bare Ru(0001) slab, surface Ru atom (bonded to 9 Ru, and to N of the adsorbate; level with the adsorbate-free surface's top heavy atom) beside the adsorbed product of the step aniline → NHPh* + H* (aniline dissociates at a bond to H), coverage 0.99 per nm² by RPBE ΔSCF on r2SCAN+rVV10 geometries (remark: its lab check passed, but had no case like this; the product may have lower forms) → Fermi-referenced Ru 3d5/2 XPS binding energy calibrated to a single measured peak 279.89 eV, Ru 3d5/2 CLS relative to the substrate component -0.11 eV